[r2SCAN+rVV10] Br8In3K3Pb (R-3m): density-of-states mass of conduction electrons = 0.54 m0, effective density of states in the conduction band at room temperature = 9.9e+18 cm^-3, energy offset of the second conduction band from the first = 0.55 eV, m_h = 3.3 m0, m_h* (DOS) = 8.3 m0, VB effective density of states at room temperature = 6e+20 cm^-3
[r2SCAN+rVV10] CeClHI (P-3m1): density-of-states mass of conduction electrons = 34 m0, effective density of states in the conduction band at room temperature = 5e+21 cm^-3, energy offset of the next same-spin conduction band = 0.00 eV, E_CBM(opposite spin) − E_CBM = 0.63 eV, m_h = 5.0 m0, m_h* (DOS) = 2.6 m0
[r2SCAN meta-GGA] CrCs3H6 (Fm-3m): density-of-states mass of conduction electrons = 1.3 m0, effective density of states in the conduction band at room temperature = 3.5e+19 cm^-3, energy offset of the next same-spin conduction band = 0.53 eV, m_h* (DOS) = 41 m0, VB effective density of states at room temperature = 6.7e+21 cm^-3, separation of the two highest valence bands in the VBM spin channel = 0.00 eV
[r2SCAN meta-GGA] Gd4O9Sr3 (R3): density-of-states mass of conduction electrons = 0.42 m0, effective density of states in the conduction band at room temperature = 6.7e+18 cm^-3, energy offset of the next same-spin conduction band = 0.87 eV, E_CBM(opposite spin) − E_CBM = 0.06 eV, m_h = 4.4 m0, m_h* (DOS) = 5.1 m0